With GGA-PBEsol, we obtain for the neutral Ni$_{Sb}$ defect (4-fold site) in SrTiNi$_{2}$Sb$_{2}$ (R3m) (24 atoms per supercell) a mean density of states in a window of roughly ±0.4 eV centred on E$_{F}$ of 0.429 states/eV per atom.

Calculations on ordered Mg$_{0.5}$Zn$_{0.5}$O(11$\bar{2}$0) surface (P3m1) (9.8 Å thick layer) with rSCAN yield an ionization potential (IP) of 6.0 eV.

With GGA-PBEsol, we obtain for the Pt$_{Co}$ defect in La$_{2}$FeCoSi$_{2}$ (P$\bar{4}$m2) (1-in-4 replacement) a substitution energy of -0.8 eV.

Calculations on the (100) surface of LiAuO (I4/mmm) (9.2 Å film) with r2SCAN+SOC (remark: doubtful: it includes the strain energy of another functional's geometry) yield a surface energy σ of 1.9 J m⁻².